Simulation summary

According to rev-vdW-DF2, a bilayer of HfSSe (S-Hf-Se from the bottom) on HfSSe (Se-Hf-S from the bottom) in AcB AcB stacking (stacking order: bottom → top, anions: uppercase) (remark: not checked against measurements; sensitive to the choice of valence shells) has a ΔE relative to AcB CbA stacking of -26.00 meV per unit cell and a vertical separation between the closest atomic planes of neighboring layers of 2.954 Å.